Calculated properties

Q: What does G0W0@ωB97X-D3(BJ)//ωB97X-D3(BJ) give for gaseous BFI2 (name: fluorodiiodoborane) (remark: not checked against measurements)?
A: The binding energy of the occupied level numbered 9 from the HOMO, degenerate sets counted once is 21.7 eV, the binding energy of the occupied level numbered 10 from the HOMO, degenerate sets counted once is 22.5 eV and the binding energy of the occupied level numbered 11 from the HOMO, degenerate sets counted once is 38.6 eV.

Task: estimate the G0W0@ωB97X-D3(BJ)//ωB97X-D3(BJ) result for gaseous BCl2I (name: dichloroiodoborane) (remark: not checked against measurements).
Answer: binding energy of the occupied level numbered 9 from the HOMO, degenerate sets counted once 21.8 eV, binding energy of the occupied level numbered 10 from the HOMO, degenerate sets counted once 25.9 eV and binding energy of the occupied level numbered 11 from the HOMO, degenerate sets counted once 26.9 eV

Task: estimate the G0W0@ωB97X-D3(BJ)//ωB97X-D3(BJ) result for gaseous AsH2(NHMe) (name: (methylamino)arsine) (remark: not checked against measurements).
Answer: binding energy of the occupied level numbered 9 from the HOMO, degenerate sets counted once 22.0 eV and binding energy of the occupied level numbered 10 from the HOMO, degenerate sets counted once 27.5 eV

Task: estimate the G0W0@ωB97X-D3(BJ)//ωB97X-D3(BJ) result for gaseous C2F5Br (name: bromopentafluoroethane) (remark: not checked against measurements).
Answer: binding energy of the occupied level numbered 9 from the HOMO, degenerate sets counted once 20.2 eV, binding energy of the occupied level numbered 10 from the HOMO, degenerate sets counted once 21.3 eV, binding energy of the occupied level numbered 11 from the HOMO, degenerate sets counted once 21.5 eV, binding energy of the occupied level numbered 12 from the HOMO, degenerate sets counted once 23.2 eV, binding energy of the occupied level numbered 13 from the HOMO, degenerate sets counted once 25.2 eV and binding energy of the occupied level numbered 14 from the HOMO, degenerate sets counted once 27.1 eV